First-principles data

According to DFT-PBEsol, ordered SrPdSb0.25As0.75 in Imm2 has an enthalpy of formation of -0.9 eV/atom.
According to MACE-MPA-0 (machine-learned potential), Ta2Mo4C3N3 in P3m1 has a minimum optical phonon frequency ω_min at the Γ point (imaginary modes negative) of -62.68 cm^-1.